DFT results

With r2SCAN, we obtain for a palladium interstitial defect in rutile GeO2 in P4_2/mnm, no. 136 (most stable configuration on the diffusion path) (remark: a rival form or path lies close; not checked against measurements) a lowest eigenvalue of the elastic dipole tensor in charge state 0 (positive for lattice expansion) of 26.8 eV, a P_2 (q = 0), elastic dipole tensor eigenvalue with P_1 ≤ P_2 ≤ P_3 (positive for expansion) of 28.4 eV and a largest principal value of the elastic dipole tensor in charge state 0 (positive for lattice expansion) of 38.7 eV.
Calculations on a hydrogen interstitial defect adjacent to a nitrogen-site vacancy in c-BN (charge +1, spin 1/2, about C3v symmetry, nucleus: N with 4 B at 1.49 to 1.58 Å, 2.98 Å from the atom with the most spin, mean of 3 alike) with HSE06 yield an a_iso(¹⁴N) of 2.38 MHz, a ¹⁴N anisotropic hyperfine constant b (A∥ = a + 2b) of 1.23 MHz, a ¹⁴N quadrupole coupling constant e²qQ/h of -0.33 MHz, a η_Q of 0.80, a ∫(ρ↑ − ρ↓) dV over the atom's Voronoi cell of 0.022 electrons and a local s-channel spin population (PAW-sphere projection) of 0.001 electrons.
With RPBE//rev-vdW-DF2, we obtain for Al(CH3CH(CH2)CH3)3 adsorbed on Al/Ni-terminated NiAl(110) precovered with 6.1 Cl per nm² (lateral cell area: 1.64 nm²) (remark: the same calculation in rev-vdW-DF2 missed its lab check on clean surfaces; the layer rearranges into a higher form than its reference, and a lower one may exist; an adsorbed state may be short-lived; it may split as it lands; the search may have missed a lower arrangement of the layer) an adsorption energy, with more negative values meaning stronger binding of 1.08 eV.
With HSE06 on r2SCAN+rVV10 geometries, we obtain for γ-InSe (R3m) with 3.12 at.% of the In sublattice occupied by Si (5.3×10^20 cm^-3) (bulk layered host, neutral dopants in periodic supercell geometry at the site neighboring 3 Se and 1 In (top half of the layer in z), lattice held at undoped r2SCAN+rVV10 values, site sym. 3m, w/o SOC) (remark: not checked against measurements; another form is close in energy, and other methods may prefer it) an E_F relative to the CB edge (undoped host, rigid bands, equal number of added electrons) of 0.804 eV and a DOS at the Fermi level in the rigid-band approximation (undoped host, same electron density) of 4.6e+21 per eV per cm³.
With PBEsol on r2SCAN geometries, we obtain for a manganese-for-tantalum substitution in Ta4N3 in I4/mmm, no. 139 (ordered-vacancy NaCl-type structure, most stable of the symmetry-inequivalent sites) (remark: not checked against measurements) a heat of solution of manganese (references: bulk Mn and bulk Ta) of 1.56 eV.
With RPBE ΔSCF on r2SCAN+rVV10 geometries, we obtain for a surface Al atom (bonded to 9 Al, and to W of the adsorbate; 0.2 Å above the adsorbate-free surface's top heavy atom) beside the adsorbed product of the step W(CO)5* → W(CO)4* + CO* (earlier: W(CO)6 dissociates at its bond to CO) on pristine Al(111) (adsorbate coverage of 0.91 per nm²) (remark: its lab check passed, but had no case like this; the product may have lower forms) an Al 2p3/2 BE (vs. E_F, one-point calibration to experiment) of 72.78 eV and a XPS chemical shift of Al 2p3/2 from the substrate component of 0.14 eV.
With B3LYP-D4/C-PCM, we obtain for the third transition state in the aqueous cleavage of the Si-O bond of Si(OH)3-OAl(OH)2(H2O) (a cluster model of a silicate of Al) by water (helped by H3PO4) (3 further explicit waters, etchant at 1 mol/L, associative path; at this point: Si-O breaks) a Si–O_LG distance (LG: leaving group) of 2.253 Å and an absolute value of the imaginary frequency of 159 cm^-1.
With PBE0-D3(BJ)//ωB97X-D3(BJ), we obtain for the gas-phase dissociative ionization e⁻ + LaCl2(OEt) → LaCl(OEt) + Cl⁺ + 2 e⁻ (remark: not checked against measurements) a thermodynamic energy threshold E_thr at 0 K of 18.19 eV.
Calculations on an O atom (bonded to 3 Ga; 2.88 Å from the defect) (the lower in coupling of 2 such) at an O vacancy holding two H (charge 0; as two H on metals; the missing O was bonded to 3 Ga; nearest metals Ga at 1.9 Å, Ga at 1.9 Å, Ga at 2.1 Å, Ga at 3.1 Å and Ga at 3.6 Å) in amorphous In-Ga mixed oxide with a molar In-to-Ga ratio of 1:5 with HSE06 on r2SCAN geometries (remark: such values missed their lab check; a learned potential made the glass) yield a C_Q(¹⁷O) of 5.28 MHz.
Calculations on dissolved Au in Mo3Al in Pm-3n (rich limits set by the pure elements or spontaneous vacancies, ignoring other compounds) with RPBE on r2SCAN geometries (remark: the same calculation in r2SCAN missed its lab check; this route is in doubt) yield an equilibrium activation energy for diffusion by the Mo vacancy mechanism, relative to its most stable site (Mo-rich limit) of 6.15 eV and a Q (V_Mo mechanism, equilibrium, Al-rich, from the most stable site) of 4.83 eV.
Calculations on an O atom (bonded to 4 In; 3.06 Å from the defect) at an O vacancy holding two H (charge +2; as one H on metal and a hydroxyl; the missing O was bonded to 4 In; nearest metals In at 2.0 Å, In at 2.3 Å, In at 2.4 Å, In at 2.9 Å and In at 4.0 Å) in amorphous In2O3 (a-In2O3) with r2SCAN (remark: not checked against measurements; a learned potential made the glass; without the cell's charged background, about 0.2 eV higher per unit of positive charge; with the core hole its sign may differ) yield a ΔE_B(O 1s, initial state) with respect to the pristine-film O average of 0.53 eV and an O 1s binding energy shift in the initial-state approximation, relative to the same atom without the defect of 0.17 eV.
Calculations on the etch step (*Ge)GeI3 + I2(g) → *GeI + GeI4(g) (I2 breaking the last Ge-Ge back bond; once the site has reacted with 2 HI) on H-terminated Ge(111) with one H per top-layer Ge atom (A = 1.25 nm² per surface cell) with HSE06-D3(BJ)//r2SCAN+rVV10 (remark: not checked against measurements) yield an E_ads before reaction (negative = bound) of -0.75 eV and an energy of reaction between the separated reactants and the separated products of -0.86 eV.
With HSE06, we obtain for Pb on Te's site in free-standing monolayer 2H-MoTe2 (remark: a charge is only barely stable; such values missed their lab check) a trap level E_t − E_v (+1/0) of 0.14 eV, a trap depth E_c − E_t (+1/0) of 1.43 eV and a (+1/0) charge transition level relative to the vacuum level of -5.08 eV.
With r2SCAN+rVV10, we obtain for (Mg, Ge)-codoped GaN in the rocksalt structure (25% and 25% of cation sites, respectively) (relaxed lattice parameters and positions (zero stress), one Ga24Mg12Ge12N48 SQS, no configurational averaging) (remark: not checked against measurements) a cell parameter a of 4.223 Å.
Calculations on the reaction 1/2 Cl2(g) → Cl(surface) on Si(111) slab with Cl surface coverage of 10.4 atoms per square nanometre, built from the bare (2×2) surface with adatoms and rest atoms (A = 1.53 nm² per surface cell) with r2SCAN+rVV10 (remark: this method missed its lab check on metals; a rebuilt layer, which a real surface needn't reach) yield an integral reaction energy at this coverage, averaged from zero coverage of -2.51 eV and a mean ΔE_rxn from 7.8 nm⁻² up to this coverage of -1.90 eV.
With r2SCAN, we obtain for an O atom (bonded to 3 In and 1 Zn; 3.44 Å from the defect) at interstitial H (charge -1; as a hydroxyl; nearest metals Zn at 2.5 Å, In at 2.7 Å, In at 2.8 Å, In at 3.0 Å and Zn at 3.1 Å) in amorphous In-Ga-Zn-O (In:Ga:Zn = 2:1:2) (remark: such values missed their lab check; a learned potential made the glass; metals trap two of the electrons, and in HSE06 such forms are almost never as stable as charge +1; includes a lasting rearrangement of the glass) a C_Q(¹⁷O) of -2.33 MHz and an asymmetry parameter η of the electric field gradient tensor of 0.76.
With r2SCAN, we obtain for a scandium-for-hafnium substitution adjacent to a magnesium-for-hafnium substitution in monoclinic HfO2 in P2_1/c, no. 14 (charge -1, atom: Mg with 7 O at 2.03 to 2.30 Å, part of the defect) a ground-state q_Bader(Mg) of 1.71 e.
Calculations on TaC in Fm-3m, no. 225 (pure shear stress on the (111) plane in the [11-2] direction) with r2SCAN (remark: past the first instability in r2SCAN) yield a d(Ta–C) of the most stretched bond at shear strain γ = 35% of 2.484 Å, a d(Ta–C) of the most stretched bond at shear strain γ = 38.5% of 2.521 Å, a d(Ta–C) of the most stretched bond at shear strain γ = 42% of 2.560 Å, a d(Ta–C) of the most stretched bond at shear strain γ = 45.5% of 2.602 Å, a d(Ta–C) of the most stretched bond at shear strain γ = 49% of 2.645 Å and a d(Ta–C) of the most stretched bond at shear strain γ = 52.5% of 2.692 Å.
With harmonic transition-state theory on r2SCAN+rVV10//rev-vdW-DF2, we obtain for the transfer of H from Ti(N(CH3)2)2(NH3)Cl2* to the surface, giving Ti(N(CH3)2)2(NH2)Cl2* and H*, on N/Ti-terminated TiN(100) (remark: the same calculation in rev-vdW-DF2 missed its lab check on barriers) a base-10 logarithm of the forward reaction rate constant in s⁻¹ at 200 °C of -0.8, a base-10 logarithm of the forward reaction rate constant in s⁻¹ at 300 °C of 1.4, a base-10 logarithm of the forward reaction rate constant in s⁻¹ at 400 °C of 3.0 and a log10(k_rev/s⁻¹) at 300 °C, per site at unit coverages of 2.6.
With LAK on r2SCAN geometries, we obtain for a Zn atom (bonded to 4 O and 1 H; to 4 O without the defect; 1.97 Å from the defect) at an O vacancy holding one H (charge +1; as H on metal; the missing O was bonded to 2 Ga and 1 Zn; nearest metals Ga at 1.8 Å, Zn at 2.0 Å, Ga at 2.8 Å, Zn at 3.3 Å and Ga at 3.5 Å) in amorphous In-Ga-Zn-O (In:Ga:Zn = 1:3:2) (remark: such values missed their lab check; a learned potential made the glass; includes a lasting rearrangement of the glass; the sign means little, as η is near 1) a ⁶⁷Zn C_Q of -26.6 MHz.
Calculations on an O atom (bonded to 3 Ir of the surface; one of 2 alike) of the adsorbed product of the step O2 → O* + O* (O2 dissociates at its O-O bond) on bare Ir(111) (coverage 0.98 per nm²) with r2SCAN ΔSCF on r2SCAN+rVV10 geometries (remark: not checked against measurements; the product may have lower forms) yield an O 1s BE shift from O with 2 bonded H neighbors in H2O vapor (WF of the adsorbate-free surface added) of -4.26 eV, an initial-state O 1s binding energy shift (vs. O bound to 2 H in gaseous H2O, work function of the adsorbate-free surface added) of 2.38 eV and a final-state (FS) term of the O 1s CLS (ref. O bound to 2 H in H2O gas, adsorbate-free surface WF added) of -6.64 eV.
Calculations on a Ga atom (bonded to 4 O; to 5 O without the defect; 3.77 Å from the defect) at interstitial H (charge -1; as H on metal; nearest metals Zn at 1.7 Å, In at 2.0 Å, Ga at 3.0 Å, In at 3.3 Å and Zn at 3.4 Å) in amorphous In-Ga-Zn oxide (In:Ga:Zn = 3:2:1) with LAK on r2SCAN geometries (remark: such values missed their lab check; a learned potential made the glass; usually not the lowest form at this charge; includes a lasting rearrangement of the glass) yield a gallium-71 quadrupolar coupling C_Q of 14.2 MHz.
With PBEsol, we obtain for t-HfO2:Y (P42/nmc) with 6.25% Y on the cation sublattice and 1.56% charge-compensating V_O on the O sublattice (Hf30Y2O63 SQS supercell, one configuration, matched to the polar phase's (111) plane at -1% biaxial strain, own lowest-energy orientation) (remark: the same calculation in r2SCAN+rVV10 missed its lab check; the tetragonal cell is distorted, and is tetragonal only on average) a ΔE relative to the polar Pca2_1 film of 30.6 meV per formula unit.
With r2SCAN, we obtain for an As dangling bond (backed by one As, one Ga and one In) with added O near the interface of Al2O3 on As-terminated In0.5Ga0.5As(001) (0.9 Å below the upper Al2O3/As-terminated In0.5Ga0.5As(001) interface (interface 1), in the In0.5Ga0.5As) (remark: one site in one model; shallow levels aren't counted; a lower structure may be missing; the passivant also bonds to other atoms) a lowest-energy charge state over the entire In0.5Ga0.5As bandgap of -1 e.